r2SCAN on r2SCAN+rVV10 geometries predicts that a Cl atom (bonded to Si) of intact adsorbed SiH3Cl on clean Mo(110) (θ = 0.89 nm⁻²) (remark: at best metastable, as a reacted form is lower) has a ground-state q_Bader(Cl) of -0.74 e, a final-state Bader charge of Cl, including the core-hole charge of -0.05 e and a ΔN_Bader of the adsorbate (core-hole state minus ground state, overestimates charge transfer) of 0.60.